crystal	space group	functional	result	observed
CuNiMnSe4	No. 74	r2SCAN	magnetisation 0.35 T; spin polarisation at Fermi level 84 %	-
Y10NiSb5	Pmc21	r2SCAN+rVV10	magnetisation 0.060 T; spin polarisation at Fermi level -9 %	-
FePd3	No. 194	r2SCAN	magnetisation 0.87 T; spin polarisation at Fermi level -41 %	FePd3 (Cu3Au type, Pm-3m): saturation moment per atom 1.09 μB (0 K, ordered state)
Mg30MnNbO32	No. 123	r2SCAN+U	magnetisation 0.038 T	-
Ni9Pt2Sb	No. 123	r2SCAN	magnetisation 0.47 T; spin polarisation at Fermi level -62 %	-
SrHgNiF6	P-31c	r2SCAN+U	magnetisation 0.17 T	-
Pu7GeCl12	No. 148	r2SCAN+U	magnetisation 0.70 T; spin polarisation at Fermi level 100 %	-
Na3MnV3S8	No. 166	r2SCAN	magnetisation 0.37 T	-